DFT results

compound; space group; case; theory; remark; result
MnSnNi6; Fm-3m; -; r2SCAN; -; magnetic moment per atom 0.78 μ_B/atom
Au3Ag3Al2; P-62m; -; HSE06; -; DOS near EF (about ±0.2 eV) 0.188 states/eV per atom
TiTa5Nb2; I4/mmm; neutral Ta-on-Nb antisite, 32-atom cell; r2SCAN; -; DOS near EF (about ±0.4 eV) 1.347 states/eV per atom
MgAl2Se4; R-3m; two-dimensional crystal, 1 layer; LDA; -; average electron effective mass 0.17 mₑ
Cs4PdPtTe4; C2/m; -; PET-OMAD-S (machine-learned potential); -; E_form -0.80 eV/atom
Pt4NiGa(100) surface; Cmmm; 7.8 Å film; PBEsol+SOC; -; work function 5.33 eV
Mg3Pd4Al; I4/mmm; -; PBEsol; -; DOS near EF (about ±0.4 eV) 0.386 states/eV per atom
K2IrCl2Br4; C2/m; -; vdW-DF-cx; doubtful; volume 27.9 Å3/atom
Ba2SrZn3O6; C2; -; MACE-MPA-0 (machine-learned potential); -; bulk modulus B0 81 GPa
Co4AgSe8; F-43m; -; PET-OMat-S (machine-learned potential); -; "shear modulus (VRH average) 14.87 GPa; Young's modulus E in the Hill approximation 40.88 GPa; c11 74.07 GPa; c12 44.67 GPa; c44 14.98 GPa; polycrystalline Poisson's ratio ν (Hill average) 0.375"
Rh2In9(001) surface; P21/c; 9.7 Å film; PBEsol; -; DOS near EF (about ±0.2 eV) 0.465 states/eV per atom
MnAuZn6; P4/mmm; -; HSE06; -; bulk modulus B0 86 GPa
TaPt2S2Se4; Cm; -; rVV10; -; volume 21.4 Å3/atom
Y2Pt3ZnGa4; P-4m2; -; r2SCAN; -; "unit-cell parameter a 4.139 Å; c-axis lattice parameter 10.69 Å"
YRhPdIn; F-43m; neutral V_Pd center, 32-atom cell; N12; -; DOS near EF (about ±0.4 eV) 0.622 states/eV per atom
PdAu7; Fm-3m; -; r2SCAN; -; DOS near EF (about ±0.4 eV) 0.264 states/eV per atom
CaOBr; C2/m; -; r2SCAN+D3(BJ); -; "unit-cell parameter a 6.294 Å; lattice parameter b 4.433 Å; c-axis lattice parameter 9.273 Å"
Ca3AuIn3Ge2; P31m; -; r2SCAN; -; "unit-cell parameter a 7.374 Å; c-axis lattice parameter 4.493 Å"
HfSnS4; P3m1; neutral Hf_Sn center (site 1 of 2), 48-atom cell, from the pure elements; PET-MAD-S 1.6+D3(BJ) (machine-learned potential); -; formation enthalpy -3.54 eV
In2Ga3P2As3; Cm; Zn_In center (next to 3 As and 1 P), 1 in 6; HSE06; doubtful: it includes the strain energy of another functional's geometry; substitution energy 0.43 eV
MgHgZn2Se4; I-42m; -; B3LYP; -; "calculated largest energy gap near the Fermi level 2.239 eV; calculated E_gap (HOMO-LUMO) 2.239 eV"
Sc5Si2Te2; -; (001)-cut slab, about 11 Å thick (on the ordered crystal's own axes); HSE06; -; calculated band-gap energy 0.00 eV
Sn5Ge2Si9; P1; As_Ge center (next to 1 Ge, 1 Si and 2 Sn), 1 in 4; LDA; -; calculated E_gap (HOMO-LUMO) 0.000 eV
LaPdCd(10-10) surface; P-62m; 13.2 Å film; r2SCAN+D3(BJ)-ATM+SOC; -; DOS near EF (about ±0.2 eV) 0.778 states/eV per atom